First-principles data

| Crystal | Space group | Case | Method | Remark | Result |
|---|---|---|---|---|---|
| PtMnGe | #194 | no spin | r2SCAN meta-GGA | doubtful | average DOS within approximately ±0.4 eV of the Fermi level 1.294 states/eV per atom |
| Mo6WC7 | #8 | -2% biaxial strain in the (100) plane | DFT (PBE) | - | average DOS within approximately ±0.4 eV of the Fermi level 0.212 states/eV per atom; ⟨σ_∥⟩ (tension positive) -16.68 GPa |
| ZrAl2BaO6 | #123 | - | DFT (PBE) | - | CBM effective mass 0.60 mₑ |
| AlAgKF5 | #47 | - | rSCAN | - | calculated E_g (direct) 3.817 eV |